{"compound": "Rb8CrZr6Br20", "space_group": "Fm-3m", "method": "r2SCAN+rVV10", "V/N [Å^3/atom]": 32.8}